Simulation summary

Crystal  Space group  System  Theory  Remark  Result
MoMnIr2  P4/mmm  neutral N interstitial, 32-atom cell  DFT (PBEsol)  doubtful  M_tot per cell 7.876 μ_B
Ge1 Si15  R3, no. 146  -  GFN1-xTB (tight binding)  -  electronic density of states near the Fermi level (within about 0.4 eV) 0.232 states/eV per atom
La2 O6 Pt1 Zn1  C2/m, no. 12  substitutional gallium on the zinc site (GaZn), on 1 of 4 sublattice sites  r²SCANh  -  calculated energy gap between occupied and unoccupied states 0.000 eV
Ba2 Nb5 O9  P4/mmm, no. 123  substitutional tungsten on the niobium site (WNb) (5-fold site), on 1 of 10 sublattice sites  DFT (LDA)  doubtful: it includes the strain energy of another functional's geometry  ΔE_sub 1.85 eV
LaCo2Zn5  -  (010) film, about 7 Å thick (on the ordered crystal's own axes), with Cd for the outermost Zn  DFT (PBEsol)  -  work function 3.94 eV
Ge2 Mo1 Nb2  P4/mbm, no. 127  -  DFT (PBEsol)  -  volume per atom 15.9 A^3/atom
TiBr2I  Amm2  -  HSE12s  -  calculated largest E_g near the Fermi energy 1.751 eV; calculated energy gap between occupied and unoccupied states 1.751 eV
Mg2MnO3  C2/m  -  hybrid DFT (HSE06)  -  calculated largest E_g near the Fermi energy 4.019 eV; calculated energy gap between occupied and unoccupied states 4.019 eV; largest local magnetic moment (spin contribution) 4.413 μ_B